Calculated properties

* HfTiS4 in P2/m: r2SCAN+rVV10 overall nucleus-to-nucleus thickness of the 2D sheet 2.88 Å, lattice strain on going from bulk to free-standing monolayer 0.0 %, bulk interlayer spacing 5.80 Å, shortest interatomic distance between layers 3.55 Å